Computed values

Q: What does rev-vdW-DF2 give for H₂ adsorbed on the (0001) surface of ruthenium precovered with 1.9 cod per nm² (1.59 nm² cell, cod: 1,5-cyclooctadiene) (remark: an adsorbed state may be short-lived; only a state on top of the layer, and a chemisorbed one may have been missed)?
A: The H-H bond length within the adsorbate is 0.76 Å.